Calculations on a twofold-coordinated N with a dangling bond (bonded to two Si) near Si$_3$N$_4$/Al$_{0.25}$Ga$_{0.75}$N interfaces on polar Al$_{0.25}$Ga$_{0.75}$N faces (2.7 Å into the amorphous Si3N4 from interface 1, the metal face, (0001), of Al0.25Ga0.75N against Si3N4, total charge +1, reaction: among the atoms of N-H + H on an anion, a step that breaks Al-H, N-H and N-H and forms H-H and N-H) with r2SCAN + harmonic transition-state theory (remark: one path at one site in one model; a more direct path may be much lower; only H's modes are counted; no tunnelling; not checked against measurements) yield a kinetic isotope effect on the forward rate, hydrogen over deuterium (at 125 °C) of 5.3, a kinetic isotope effect on the forward rate, hydrogen over deuterium (at 400 °C) of 2.5, a kinetic isotope effect on the reverse rate, hydrogen over deuterium (at 125 °C) of 3.9 and a kinetic isotope effect on the reverse rate, hydrogen over deuterium (at 400 °C) of 2.5.
Calculations on the reaction RhO(CH2CHCHCH2)* → RhO* + CH2CHCHCH2* on Rh(100) with r2SCAN+rVV10//rev-vdW-DF2 (remark: the same calculation in rev-vdW-DF2 missed its lab check) yield an activation barrier from the adsorbed reactant of 0.41 eV.
With HSE06 on r2SCAN geometries, we obtain for a Ga atom (bonded to 4 O; to 5 O without the defect; 2.46 Å from the defect) at an O vacancy holding one H (charge -1; as H on metal; the missing O was bonded to 2 Ga and 2 Zn; nearest metals Ga at 1.6 Å, Zn at 1.7 Å, Zn at 2.0 Å, Ga at 2.5 Å and Zn at 3.4 Å) in amorphous InGaZnO$_4$ generated with a cooling rate of 3 K/ps (remark: such values missed their lab check; a learned potential made the glass; it may ionize in a larger cell; metals trap two of the electrons, and in HSE06 such forms are almost never as stable as charge +1) a quadrupole coupling C_Q of ⁷¹Ga of 18.5 MHz.
With RPBE, we obtain for Ti substituting for Sc at the coincidence interface of Al3Sc(111) with Ti(0001) (A = 0.87 nm² per solute, coincidence lattice of 1:4 surface meshes, azimuthal rotation 0°, Ti strained by -1.6% and -1.6%) (remark: not checked against measurements; an idealized interface, with no sites tried inside the Ti) a segregation energy from a substitutional site in bulk Al3Sc (negative if bound) (most stable site) of -0.31 eV.
Calculations on Cd replacing Si (Cd$_{Si}$) in alpha-quartz SiO$_2$ (charge +2, spin 2, about C2 symmetry, nucleus: O with 1 Si at 1.68 Å and 1 Cd at 2.13 Å, with the most spin, mean of 4 alike) with HSE06 hybrid DFT (remark: a lower, rearranged state exists; the ground state is unsure) yield an isotropic ¹⁷O hyperfine coupling a of -11.9 MHz, an axial ¹⁷O hyperfine coupling b (A∥ = a + 2b) of -32.1 MHz, a quadrupole coupling eQVzz/h of ¹⁷O of -13.7 MHz, a field-gradient asymmetry η of 0.42, a net spin on the atom (in its Voronoi cell) of 0.867 electrons and a net s spin on the atom (in its PAW sphere) of 0.013 electrons.
Calculations on NH adsorbed on Ru/Si-terminated CsCl-type RuSi(110) precovered with 14.4 Si per nm² (0.97 nm² cell) with RPBE//rev-vdW-DF2 (remark: the same calculation in rev-vdW-DF2 missed its lab check on clean surfaces) yield a formation energy (against NH3(g) and H2(g)) of -0.19 eV and a change in adsorption energy from the clean surface (positive if weaker) of -0.68 eV.
With ωB97M-V/SMD//B3LYP-D4 with 12 explicit outer waters and a learned potential's vibrations, we obtain for the aqueous conversion of [Sc(C6H4O2)(OH)(H2O)3] (octahedral, singlet, ligand bound by 2 phenolic O) to [Sc(C6H4O2)(OH)(H2O)4] (pentagonal bipyramidal, singlet, ligand bound by 2 phenolic O) (balanced by liquid water; ligand, in any protonation state: catecholate) (remark: not checked against measurements; unsure by about 10 kJ/mol) a standard Gibbs energy change at 25 °C of 4.0 kJ/mol.
With DFT-LDA, we obtain for a bilayer of α-In2Se3-type Al2Se3 (fourfold side down) in AbBcA CaAbC stacking (stacking order: bottom → top, anions: uppercase) (remark: not checked against measurements; rough, as the gap is nearly or fully closed) a valence band maximum relative to the vacuum above of -6.629 eV and a conduction band minimum relative to the vacuum above of -6.584 eV.
With r2SCAN+rVV10, we obtain for the reaction OH* → O* + H* (ligand's decomposition on a metal; following H2O → OH* + H) on unpassivated Al(111) surface (1.10 nm² supercell) (remark: not checked against measurements) a reaction energy of -0.55 eV and a reaction energy (to the product, at the best site found) of -0.98 eV.
With HISS, we obtain for a missing As atom with added O near the Al$_2$O$_3$-on-Ga-terminated-GaAs(001) interface (distance into GaAs from interface 1: 1.7 Å (upper cation-terminated (001) face of GaAs, Al$_2$O$_3$ overlayer)) (remark: one site in one model; includes a wider rearrangement of the stack; not checked against measurements) a binding energy (positive if bound) relative to a free O atom (charge -1 before and after) of 5.53 eV.
With ωB97X-D3(BJ), we obtain for the gas-phase protolysis MoH2(EtCp)2 + HCl → MoH2(EtCp)Cl + EtCpH (EtCpH: 1-ethylcyclopentadiene) an activation entropy at 298 K and 1 bar (from separated reactants, singlet path) of -154.0 J/(mol K) and a zero-point contribution to the activation enthalpy (from separated reactants, singlet path) of 12.6 kJ/mol.
With optB88-vdW//rev-vdW-DF2, we obtain for Al(CH$_3$)$_2$* on acac-precovered Al$_3$Sc(111) (mixed Al–Sc termination, 2.5 acac ligands/nm²) (2.03 nm² cell, acac: acetylacetonate) (remark: the same calculation in rev-vdW-DF2 missed its lab check on clean surfaces) a formation energy (against Al(s), CH4(g) and H2(g)) of -0.26 eV.